| Compound | Space group | Theory | Free-carrier plasma energy without interband screening [eV] | Smallest principal Drude plasma energy ħω_p [eV] | Lowest volume plasmon energy Ep [eV] | Localized surface plasmon resonance quality factor −ε1/ε2 at 633 nm | Solar-weighted absorptance of an optically thick sample [%] | Visible light transmittance of a 10 nm film [%] |
|---|---|---|---|---|---|---|---|---|
| YMg2Pd2 intermetallic | I4/mmm | r2SCAN | 5.33 | 5.23 | 9.57 | 1.4 | 29 | 43 |